{"formula": "TiTaRuAl", "sg": "P4mm", "xc": "PET-OMat-S (machine-learned potential)", "polycrystalline shear modulus in the Voigt-Reuss-Hill approximation [GPa]": 64.68, "E_Hill [GPa]": 170.3, "second-order elastic constant C11 [GPa]": 298.5, "second-order elastic constant C12 [GPa]": 82.48, "second-order elastic constant C13 [GPa]": 129.6, "second-order elastic constant C33 [GPa]": 159.7}